Simulation summary

| compound | space group | system | theory | remark | result |
|---|---|---|---|---|---|
| ScV2AlO6 | R3 | Si substituting for Al, 1 in 4 | DFT (PBEsol) | - | DOS within ~0.4 eV of E_F 0.448 states/eV per atom; spin polarization near the Fermi level 98.45 %; cell spin magnetic moment 17 μ_B; largest single-site spin moment (m_max) 1.710 μ_B |
| Mg2CrMn3S8 | R-3m, rhombohedral | P-on-S substitution (next to 1 Mg and 3 Mn), 1 of 16 replaced | r2SCAN meta-GGA | - | DOS within ~0.4 eV of E_F 0.288 states/eV per atom; spin polarization near the Fermi level 99.87 %; cell spin magnetic moment 29 μ_B; largest single-site spin moment (m_max) 3.993 μ_B |
| Mg5Zn | R32, rhombohedral | - | DFT-LDA | doubtful | DOS within ~0.4 eV of E_F 0.339 states/eV per atom |
| Y2FeZnC | P4/mmm, tetragonal | neutral Y-on-Zn antisite, cell size N_atoms = 30 | r2SCAN meta-GGA | - | DOS within ~0.4 eV of E_F 0.542 states/eV per atom; spin polarization near the Fermi level -15.85 %; largest single-site spin moment (m_max) 1.444 μ_B |
| La2Pt4SnSi3 | P-4m2 | neutral La-on-Pt antisite (site 1 of 3), 30-atom cell | DFT (PBEsol) | - | DOS within ~0.4 eV of E_F 0.470 states/eV per atom |
| MnVB6 | Cm, monoclinic | - | WC | - | DOS within ~0.4 eV of E_F 0.319 states/eV per atom; spin polarization near the Fermi level 6.78 %; largest single-site spin moment (m_max) 0.819 μ_B |
| Ta2CrB2 | P4/mbm, tetragonal | - | r2SCAN meta-GGA | - | DOS within ~0.4 eV of E_F 0.265 states/eV per atom |
| V5Sb4 | I4/m, tetragonal | - | OFR2 | - | DOS within ~0.4 eV of E_F 0.733 states/eV per atom |
| LaZnAl | Imm2, orthorhombic | neutral La vacancy defect (site 2 of 2), cell size N_atoms = 24 | DFT (PBEsol) | doubtful: the average over energy may be far from the value at the Fermi level itself, and can even change the other way | DOS within ~0.4 eV of E_F 0.590 states/eV per atom |
| ScCo2ZnGe2 | P-3m1 | Al substituting for Co, 1 in 12 | r2SCAN meta-GGA | - | DOS within ~0.4 eV of E_F 0.633 states/eV per atom |
| Hf2Zr2Ti3N7 | R3m, rhombohedral | Pb-on-Ti substitution (site 3 of 3), 11.1% Pb doping | DFT-LDA | - | DOS within ~0.4 eV of E_F 0.349 states/eV per atom |
| RhPtPdSn | Pmmm, orthorhombic | neutral Pt-on-Sn antisite, cell size N_atoms = 32 | DFT (PBEsol) | - | DOS within ~0.4 eV of E_F 0.925 states/eV per atom |
| PtCoO2 delafossite | - | Cu-on-Pt substitution, 1 of 7 replaced | r2SCAN-L | doubtful: the average over energy may be far from the value at the Fermi level itself, and can even change the other way | DOS within ~0.4 eV of E_F 0.175 states/eV per atom |
| Sc5Ga2Si | Fmmm, orthorhombic | Mg-on-Sc substitution (11-fold site), 1 of 20 replaced | HISS | - | DOS within ~0.4 eV of E_F 0.569 states/eV per atom |
| In4AlN2As3 | Cm, monoclinic | Cd-on-In substitution (next to 4 As), 1 of 12 replaced | r2SCAN+SOC | - | DOS within ~0.4 eV of E_F 0.129 states/eV per atom |
| Y2Pd3RhGe4 | P-4m2, tetragonal | neutral Pd vacancy defect (5-fold site), cell size N_atoms = 40 | DFT (PBEsol) | - | DOS within ~0.4 eV of E_F 0.494 states/eV per atom |
| Nb5Ir7 | Pmm2, orthorhombic | - | HSEsol | - | DOS within ~0.4 eV of E_F 0.653 states/eV per atom |
| Ta5Si3 | Fmmm | In substituting for Si (10-fold site), 1 in 12 | MS-PBEl | - | DOS within ~0.4 eV of E_F 0.337 states/eV per atom |
| Rh12CoNi3 | P4/mmm | Ir substituting for Rh (site 1 of 5), 4.17% Ir | DFT (PBEsol) | doubtful | DOS within ~0.4 eV of E_F 1.478 states/eV per atom |
| V3Sn | P4/mmm, tetragonal | - | r2SCAN+SOC | - | DOS within ~0.4 eV of E_F 0.866 states/eV per atom |
| FeGa | R-3m | Si substituting for Fe (site 1 of 3), 1 in 13 | DFT (PBEsol) | - | DOS within ~0.4 eV of E_F 0.724 states/eV per atom; spin polarization near the Fermi level -38.51 %; cell spin magnetic moment 19.98 μ_B; largest single-site spin moment (m_max) 1.781 μ_B |
| Zr2Pt3NiSi4 | P-4m2, tetragonal | neutral Si vacancy defect (site 2 of 3), cell size N_atoms = 40 | WC | - | DOS within ~0.4 eV of E_F 0.493 states/eV per atom |
| W4Rh5Zn | P4/mmm, tetragonal | - | r2SCAN meta-GGA | - | DOS within ~0.4 eV of E_F 0.482 states/eV per atom |
| HfPdSn | P63mc | neutral Sn-on-Hf antisite, 36-atom cell | HSE12 | - | DOS within ~0.4 eV of E_F 0.170 states/eV per atom |
| SrPt4ZnSb | P-1 | neutral Pt vacancy (4-fold site), 42-atom cell | HISS | - | DOS within ~0.4 eV of E_F 0.194 states/eV per atom |
| Ti4CoCu3 | P4mm | Cd substituting for Cu (next to 2 Co, 6 Cu and 6 Ti), 1 in 12 | r2SCAN meta-GGA | - | DOS within ~0.4 eV of E_F 0.829 states/eV per atom |
| MgPd2As | Pnma | - | DFT (PBEsol) | - | DOS within ~0.4 eV of E_F 0.328 states/eV per atom |
| Ti3Zr2C2N3 | C2/m, monoclinic | Hf-on-Zr substitution, 25% Hf doping | r2SCAN meta-GGA | - | DOS within ~0.4 eV of E_F 0.311 states/eV per atom |
| Ta3B2 | P4/mbm | Ti substituting for Ta (12-fold site), 1 in 18 | rMS-RPBEl | - | DOS within ~0.4 eV of E_F 0.320 states/eV per atom |
| Sc10Ga3As3 | P-62m | Ti substituting for Sc (next to 3 As, 3 Ga and 2 Sc), 5% Ti | HISS | doubtful: the average over energy may be far from the value at the Fermi level itself, and can even change the other way | DOS within ~0.4 eV of E_F 0.417 states/eV per atom |
| V3W2Al | P4/mmm, tetragonal | Tl-on-Al substitution, 1 of 4 replaced | DFT (PBEsol) | doubtful: the average over energy may be far from the value at the Fermi level itself, and can even change the other way | DOS within ~0.4 eV of E_F 0.855 states/eV per atom |
| Si8C7Ge | Pmm2, orthorhombic | neutral C vacancy defect (site 5 of 5), cell size N_atoms = 64 | OFR2 | - | DOS within ~0.4 eV of E_F 0.090 states/eV per atom |